Computed values

Q: What does AMSET without the carriers' screening of phonons (r²SCAN's bands fitted to HSE06's, with spin-orbit coupling) give for Cd3STe2 (Cc) (temperature: 600, bands: hse06, carriers: electrons, doping: 19)?
A: The Seebeck coefficient with 10¹⁹ electrons per cm³ at 600 K by AMSET is -141 μV/K, the peak power factor with electrons at 600 K by AMSET is 3.9 μW/(cm K²), the peak power factor with electrons at 600 K by AMSET along the best axis is 4.0 μW/(cm K²), the ratio of the best axis's peak power factor with electrons at 600 K by AMSET to the worst axis's at that doping is 1.0 and the peak figure of merit with electrons at 600 K for an assumed lattice is 0.20.